Calculated properties

r²SCAN run on Ba2BiNbO6 [I4/m, tetragonal], zirconium replacing niobium (ZrNb), on 1 of 4 sublattice sites finished: energy of substitution = -0.20 eV
DFT-LDA run on Mo2Ir3Rh3 [P-6m2, hexagonal], copper replacing iridium (CuIr), on 1 of 9 sublattice sites (remark: doubtful: it includes the strain energy of another functional's geometry) finished: energy of substitution = 1.09 eV
GGA-PBEsol run on ScPdNiSi3 [C2/m, monoclinic], silver replacing palladium (AgPd), on 1 of 8 sublattice sites finished: energy of substitution = 1.53 eV
HSE06+D3(BJ) run on WSSe [P-6m2, hexagonal], iodine replacing sulfur (IS), on 1 of 8 sublattice sites (remark: doubtful: it includes the strain energy of another functional's geometry) finished: energy of substitution = 2.61 eV
DFT-LDA run on CuAu-ordered CuInS2, bromine replacing sulfur (BrS), on 1 of 16 sublattice sites (remark: doubtful: it includes the strain energy of another functional's geometry) finished: energy of substitution = 1.00 eV
GGA-PBEsol run on HfNb2Mo3N6 [P312, trigonal], tungsten replacing niobium (WNb) (site 2 of 2), on 1 of 6 sublattice sites finished: energy of substitution = 1.56 eV
DFT-LDA run on InAl3B2As6 [P1, triclinic], germanium replacing boron (GeB) (site 1 of 2), on 1 of 4 sublattice sites (remark: doubtful: it includes the strain energy of another functional's geometry) finished: energy of substitution = -1.21 eV
r²SCAN run on La4Ti3O12 [R-3, rhombohedral], indium replacing titanium (InTi) (site 2 of 2), on 1 of 6 sublattice sites finished: energy of substitution = 7.47 eV
PET-OMat-S (machine-learned potential) run on ScFe12 [I4/mmm, tetragonal], chromium replacing iron (CrFe) (site 3 of 3), on 1 of 24 sublattice sites finished: energy of substitution = 0.00 eV
DFT-LDA run on potassium telluride K₂Te₃ [Pnma, #62], rubidium atom occupying a potassium lattice site, 1 out of 24 (remark: doubtful: it includes the strain energy of another functional's geometry) finished: energy of substitution = 0.02 eV
r²SCAN run on Sb4Te3 [C2/m, monoclinic], phosphorus replacing tellurium (PTe) (site 2 of 3), on 1 of 18 sublattice sites (remark: doubtful: it includes the strain energy of another functional's geometry) finished: energy of substitution = 0.82 eV
N12 run on monoclinic ZnAs2, cadmium replacing zinc (CdZn) (site 1 of 2), on 1 of 16 sublattice sites (remark: doubtful: it includes the strain energy of another functional's geometry) finished: energy of substitution = 0.50 eV
r²SCAN+rVV10 run on CrRh3 [Pm-3m, cubic], iron replacing chromium (FeCr), on 1 of 8 sublattice sites finished: energy of substitution = 0.29 eV
PET-OMAD-S (machine-learned potential) run on Ta2RhC [R-3m, rhombohedral], niobium replacing tantalum (NbTa), on 1 of 14 sublattice sites finished: energy of substitution = 0.12 eV
OFR2 run on NbPd2 [Immm, orthorhombic], indium replacing niobium (InNb), on 1 of 9 sublattice sites (remark: doubtful: it includes the strain energy of another functional's geometry) finished: energy of substitution = 0.55 eV
vdW-DF-C09 run on TiS3 [P21/m], Li substituting for Ti, 1 in 8 (remark: doubtful: it includes the strain energy of another functional's geometry) finished: energy of substitution = 4.11 eV